## K2FeF5 (space group Pnma, #62)
r2SCAN+U results
vibrational Helmholtz energy A_vib at 50 K: 42 meV/atom
vibrational Helmholtz energy A_vib at 100 K: 39 meV/atom
vibrational Helmholtz energy A_vib at 200 K: 23 meV/atom
vibrational Helmholtz energy A_vib at 298 K: -3 meV/atom
vibrational Helmholtz energy A_vib at 600 K: -123 meV/atom
vibrational Helmholtz energy A_vib at 1000 K: -340 meV/atom

## CaNb2O3(PO4)2 (space group C2/c, #15)
DFT (r2SCAN) results
vibrational Helmholtz energy A_vib at 50 K: 85 meV/atom
vibrational Helmholtz energy A_vib at 100 K: 84 meV/atom
vibrational Helmholtz energy A_vib at 200 K: 76 meV/atom
vibrational Helmholtz energy A_vib at 298 K: 62 meV/atom
vibrational Helmholtz energy A_vib at 600 K: -14 meV/atom
vibrational Helmholtz energy A_vib at 1000 K: -168 meV/atom

## C4H12Cl2FeO4 (space group P2_1/c, #14)
r2SCAN+rVV10 results
vibrational Helmholtz energy A_vib at 50 K: 210 meV/atom
vibrational Helmholtz energy A_vib at 100 K: 209 meV/atom
vibrational Helmholtz energy A_vib at 200 K: 202 meV/atom
vibrational Helmholtz energy A_vib at 298 K: 192 meV/atom
vibrational Helmholtz energy A_vib at 600 K: 138 meV/atom
vibrational Helmholtz energy A_vib at 1000 K: 29 meV/atom

## MgCdSe2 (space group Pmc2_1, #26)
r2SCAN+rVV10 results
vibrational Helmholtz energy A_vib at 50 K: 28 meV/atom
vibrational Helmholtz energy A_vib at 100 K: 22 meV/atom
vibrational Helmholtz energy A_vib at 200 K: -1 meV/atom
vibrational Helmholtz energy A_vib at 298 K: -35 meV/atom
vibrational Helmholtz energy A_vib at 600 K: -182 meV/atom
vibrational Helmholtz energy A_vib at 1000 K: -437 meV/atom

## BaBiO2I (space group Cmcm, #63)
DFT (r2SCAN) results
vibrational Helmholtz energy A_vib at 50 K: 36 meV/atom
vibrational Helmholtz energy A_vib at 100 K: 30 meV/atom
vibrational Helmholtz energy A_vib at 200 K: 8 meV/atom
vibrational Helmholtz energy A_vib at 298 K: -25 meV/atom
vibrational Helmholtz energy A_vib at 600 K: -165 meV/atom
vibrational Helmholtz energy A_vib at 1000 K: -410 meV/atom

## Cr3C2 (space group Pnma)
DFT (r2SCAN) results
vibrational Helmholtz energy A_vib at 50 K: 71 meV/atom
vibrational Helmholtz energy A_vib at 100 K: 70 meV/atom
vibrational Helmholtz energy A_vib at 200 K: 64 meV/atom
vibrational Helmholtz energy A_vib at 298 K: 51 meV/atom
vibrational Helmholtz energy A_vib at 600 K: -24 meV/atom
vibrational Helmholtz energy A_vib at 1000 K: -179 meV/atom

## Ag2PO4 (space group I4/mmm)
DFT (r2SCAN) results
vibrational Helmholtz energy A_vib at 50 K: 69 meV/atom
vibrational Helmholtz energy A_vib at 100 K: 64 meV/atom
vibrational Helmholtz energy A_vib at 200 K: 48 meV/atom
vibrational Helmholtz energy A_vib at 298 K: 25 meV/atom
vibrational Helmholtz energy A_vib at 600 K: -83 meV/atom
vibrational Helmholtz energy A_vib at 1000 K: -280 meV/atom

## Ba4HfAs4 (space group P4_2/nmc, #137)
r2SCAN+rVV10 results
vibrational Helmholtz energy A_vib at 50 K: 18 meV/atom
vibrational Helmholtz energy A_vib at 100 K: 11 meV/atom
vibrational Helmholtz energy A_vib at 200 K: -19 meV/atom
vibrational Helmholtz energy A_vib at 298 K: -61 meV/atom
vibrational Helmholtz energy A_vib at 600 K: -232 meV/atom
vibrational Helmholtz energy A_vib at 1000 K: -520 meV/atom